{"formula": "intermetallic ZnTiPt₆", "sg": "P4/mmm, No. 123", "xc": "PET-MAD-S 1.6 (machine-learned potential)", "energy of formation [eV/atom]": -0.71}
{"formula": "CaNi2AlSi", "sg": "I-4m2", "xc": "DFT-r2SCAN", "energy of formation [eV/atom]": -0.47}
{"formula": "intermetallic WRhNi₂", "sg": "P4/mmm, No. 123", "xc": "DFT-r2SCAN", "energy of formation [eV/atom]": 0.01}
{"formula": "sodium barium cadmium arsenide NaBaCdAs", "sg": "P4/nmm, No. 129", "xc": "DFT-r2SCAN", "energy of formation [eV/atom]": -0.52}
{"formula": "CaNS3", "sg": "R-3", "xc": "rev-vdW-DF2", "energy of formation [eV/atom]": -0.55}
{"formula": "Ag₂SiSe₃", "sg": "P2₁/c, No. 14", "xc": "r²SCAN-L", "remark": "doubtful: it includes the strain energy of another functional's geometry", "energy of formation [eV/atom]": -0.30}
{"formula": "magnesium copper hafnium selenide MgCu₂HfSe₄", "sg": "I-4, No. 82", "xc": "PET-OMAD-S (machine-learned potential)", "energy of formation [eV/atom]": -0.71}
{"formula": "Zr6RuGa2", "sg": "P-62m", "xc": "DFT (LDA)", "energy of formation [eV/atom]": -0.47}
{"formula": "ZrTi₃Se₆Te₂", "sg": "P3m1, No. 156", "xc": "MACE-MPA-0 (machine-learned potential)", "remark": "doubtful: it includes the strain energy of another functional's geometry", "energy of formation [eV/atom]": -1.07}
{"formula": "scandium gold tin sulfide ScAuSnS₃", "sg": "Cmcm, No. 63", "xc": "DFT-r2SCAN", "energy of formation [eV/atom]": -1.09}
{"formula": "intermetallic MnRu₃Al₂", "sg": "P4/mmm, No. 123", "xc": "N12", "remark": "not the ground state; doubtful: it includes the strain energy of another functional's geometry", "energy of formation [eV/atom]": -0.45}
{"formula": "C₅H₉NO₃S", "sg": "P1, No. 1", "xc": "MACE-MPA-0+D3(BJ) (machine-learned potential)", "energy of formation [eV/atom]": -0.58}
{"formula": "intermetallic TaRu", "sg": "P4/nmm, No. 129", "xc": "DFT-r2SCAN", "energy of formation [eV/atom]": -0.21}
{"formula": "PbSnSeTe", "sg": "Amm2", "xc": "DFT-HSE06", "remark": "doubtful: it includes the strain energy of another functional's geometry", "energy of formation [eV/atom]": -0.41}
{"formula": "Ag₂GaBSe₄", "sg": "Ama2, No. 40", "xc": "SevenNet-0 (machine-learned potential)", "energy of formation [eV/atom]": -0.22}
{"formula": "praseodymium silver antimonide PrAg₃Sb₂", "sg": "P-3m1, No. 164", "xc": "DFT-r2SCAN", "energy of formation [eV/atom]": -0.51}
{"formula": "tungsten zirconium telluride WZrTe₄", "sg": "Cmm2, No. 35", "xc": "vdW-DF", "remark": "doubtful: it includes the strain energy of another functional's geometry", "energy of formation [eV/atom]": -0.26}
{"formula": "strontium palladium iodide Sr₂PdI", "sg": "P2₁/m, No. 11", "xc": "DFT-HSE06", "remark": "doubtful: it includes the strain energy of another functional's geometry", "energy of formation [eV/atom]": -1.09}
{"formula": "Ba₂SrCaSe₃S", "sg": "C2/m, No. 12", "case": "ordered C2/m structure with 42% unlike-atom pairs", "xc": "SevenNet-l3i5 (machine-learned potential)", "energy of formation [eV/atom]": -2.05}
{"formula": "sodium lanthanum bismuth chloride Na₂La₂BiCl₅", "sg": "I4/mmm, No. 139", "xc": "r²SCAN-L", "remark": "doubtful: it includes the strain energy of another functional's geometry", "energy of formation [eV/atom]": -1.86}
{"formula": "tantalum niobium carbide TaNbC₂", "sg": "C2/m, No. 12", "xc": "revTPSS", "remark": "doubtful: it includes the strain energy of another functional's geometry", "energy of formation [eV/atom]": -0.46}
{"formula": "Cs₅HF₄", "sg": "C2/m, No. 12", "xc": "DFT-PBEsol", "energy of formation [eV/atom]": -2.18}
{"formula": "intermetallic Y₃Ru₂Sn", "sg": "P4/mmm, No. 123", "xc": "PET-OMat-S (machine-learned potential)", "energy of formation [eV/atom]": -0.46}
{"formula": "cobalt platinum palladium germanide CoPt₂PdGe₄", "sg": "Pm, No. 6", "xc": "rMS-RPBEl", "remark": "doubtful: it includes the strain energy of another functional's geometry", "energy of formation [eV/atom]": -0.49}